Simulation summary

Formula	Space group	Case	Theory	Remark	Result
HfZrO<sub>4</sub>	Pc	C-H pair (C<sub>O</sub>–H<sub>i</sub>), polar orthorhombic polymorph, (001) planes occupied alternately by hafnium and zirconium, defect of net charge +3 at the oxygen position 2.04 to 2.16 Å from 2 Zr and 2.13 Å from 1 Hf	r²SCAN	such values missed their lab check	initial-state ΔE<sub>B</sub>(O 1s), defective minus perfect crystal, for a single atom 1.9 Å from the defect centre (lower signed value of 2 site types there) 2.21 eV; initial-state ΔE<sub>B</sub>(O 1s) w.r.t. perfect crystal (one atom at r = 1.9 Å from defect center, higher-valued of 2 site types at this r) 2.37 eV; initial-state O 1s core-level shift ΔE<sub>B</sub> with respect to the perfect crystal for the atom at 2.5 Å from the defect centre 0.55 eV; initial-state O 1s core-level shift ΔE<sub>B</sub> with respect to the perfect crystal for the atom at 2.6 Å from the defect centre 0.46 eV; initial-state ΔE<sub>B</sub>(O 1s), defective minus perfect crystal, for a single atom 2.8 Å from the defect centre (lower signed value of 2 site types there) 0.37 eV; initial-state ΔE<sub>B</sub>(O 1s) w.r.t. perfect crystal (one atom at r = 2.8 Å from defect center, higher-valued of 2 site types at this r) 0.61 eV
non-crystalline In–Ga–Zn oxide with [In]:[Ga]:[Zn] = 1:3:6	-	H atom (neighbours Ga at 1.54 Å (which has 3 O); nearest O at 2.82 and 2.87 Å) at an O vacancy holding one H (charge -1; as H on metal; the missing O was bonded to 1 In, 1 Ga and 1 Zn; nearest metals Ga at 2.1 Å, Zn at 2.3 Å, Zn at 3.1 Å, In at 3.4 Å and Zn at 3.5 Å)	r²SCAN	such values missed their lab check, which had only other elements; a learned potential made the glass; it may ionize in a larger cell; metals trap two of the electrons, and in HSE06 such forms are almost never as stable as charge +1	²H NMR quadrupolar coupling parameter C_Q 0.077 MHz; quadrupolar asymmetry 0.02
bare Cu(111) versus amorphous SiO2 with 4.1 OH per nm²	-	initial uptake of (cyclopentadienyl)tris(dimethylamido)hafnium after the inhibitor pyridine (100 Pa; a layer with a one-molecule gap in each cell wherever it stays), precursor at 10 Pa	transition-state theory on optB88-vdW//r2SCAN+rVV10 (no better than guessing on published processes)	r2SCAN+rVV10 missed its lab check on sticking probabilities; first steps on ideal surfaces, not a film's selectivity; one patch of a glass that a learned potential made; the slab has a lower form; this approach missed its lab check on selectivity; uptake on Cu(111) is rough	base-10 logarithm of the uptake rate on Cu(111) relative to SiO<sub>2</sub> at 150 °C -0.1; base-10 logarithm of the uptake rate on Cu(111) relative to SiO<sub>2</sub> at 250 °C -0.8; base-10 logarithm of the uptake rate on Cu(111) relative to SiO<sub>2</sub> at 350 °C -1.6
pristine W(110)	-	ordered monolayer of the amine C8H19N (R-NH2 → RNH2*, R = octyl), 3.54 molecules per square nanometre, with 1 in the computational cell	rev-vdW-DF2	this kind of calculation missed its lab check; such tilts were far too large	tail-group tilt (from surface normal) 54 deg
a Ga dangling bond (backed by three N) with Si in place of the Ga near the interface of SiO2 on the polar faces of GaN	-	0.6 Å into the GaN from interface 1, the Ga face, (0001), of GaN against SiO2	HSE06	one site in one model; a hybrid's energy for a metal is a doubtful reference; not checked against measurements	passivation reaction energy (negative if exothermic) exchanging atoms with Si and α-Ga (Fermi level at mid-gap of GaN) -0.32 eV
the reaction CNH* → CN* + H* on Si-terminated Mo3Si(110)	-	-	harmonic transition-state theory on r2SCAN+rVV10//rev-vdW-DF2	the same calculation in rev-vdW-DF2 missed its lab check on barriers	log₁₀ of the forward rate constant k<sub>f</sub> (s⁻¹) at 200 °C 4.0; log₁₀ of the forward rate constant k<sub>f</sub> (s⁻¹) at 300 °C 5.3; log₁₀ of the forward rate constant k<sub>f</sub> (s⁻¹) at 400 °C 6.3; 300 °C reverse rate constant per site at unit coverages, log10(k/s⁻¹) 9.2
CH<sub>2</sub>CCH adspecies on the Si termination of TaSi<sub>2</sub>(10-12)	-	-	r2SCAN+rVV10//rev-vdW-DF2	the same calculation in rev-vdW-DF2 missed its lab check; the surface itself rearranges	ΔE<sub>form</sub> (ref. CH<sub>4</sub>(g) and H<sub>2</sub>(g)) 3.15 eV
conversion of Zn(OH)(OIn(OH)<sub>2</sub>(H<sub>2</sub>O))(H<sub>2</sub>O)<sub>2</sub> into Zn(OH)(OOH)(H<sub>2</sub>O)<sub>2</sub> and In(OH)<sub>3</sub>(H<sub>2</sub>O) by reaction with H<sub>2</sub>O<sub>2</sub> in water	-	1 M undissociated species in pure water, implicit solvent only	LC-ωPBE-D3(BJ)/SMD//B3LYP-D4	checked against only a few measurements	free-energy change ΔG from reactants to products at 25 °C 67.2 kJ mol⁻¹